DFT results

CaCo4P2 (space group P42/mnm); PBEsol+DMFT; maximum dynamically screened moment of a d shell in the paramagnetic state 0.234 μ_B; max. d-shell μ_inst 1.423 μ_B
PtNi3Ge2Si2 (space group P4mm); DFT (PBEsol); density of states within about 0.4 eV of the Fermi energy 0.305 states/eV per atom
Zn2MgCdS3Se (space group Pm); DFT (PBEsol); formation enthalpy -0.86 eV per atom
MoO2 (space group Fm-3m), (111) surface, 8.5 Å film; hybrid DFT (HSE06); mean nearest-neighbour distance 2.089 angstrom; z_max − z_min of the slab's atomic positions 7.066 angstrom; smallest interatomic separation 2.072 angstrom
Ir2NiCu2Al3 (space group Cmm2); r²SCAN+rVV10+SOC; density of states within about 0.4 eV of the Fermi energy 0.493 states/eV per atom
Ga4As3Sb (space group Pmm2), Ge substituting for As (site 1 of 2), 1 in 12; hybrid DFT (HSE06) (remark: doubtful: it includes the strain energy of another functional's geometry); energy of substitution 1.43 eV
InGa3 (100) surface (space group I4/mmm), 10.2 Å thick film; DFT (PBEsol) (remark: doubtful); density of states within about 0.2 eV of the Fermi energy 0.432 states/eV per atom
Cd5Hg3S8 (space group P3m1), Te substituting for S (site 3 of 8), 1 in 24; PET-OMAD-S (machine-learned potential); energy of substitution 0.47 eV